Simulation summary

grain boundary diffusion of Ti in bcc W along the Σ5(210)[001] symmetric tilt boundary / DFT-PBEsol (remark: the same calculation in r2SCAN missed its lab check; may depend on the cell's width) / minimum activation energy over directions, referenced to bulk diffusion: -2.33 eV / ΔQ + E_seg for the direction of lowest activation energy, with ΔQ = Q_gb − Q_bulk: -2.33 eV